Computed values

crystal	space group	case	functional	remark	ΔE_sub [eV]
wolframite InNbO4	-	Nb-site Zn, 1 in every 4 substituted	r²SCAN+D3(BJ)-ATM	-	11.1
RuFeAl2 intermetallic	#225	Al-site Ge, 1 in every 16 substituted	DFT-r2SCAN	doubtful: the cells may differ in a second way, such as a distortion that only some of them made, so their differences needn't come from the stated change	-0.8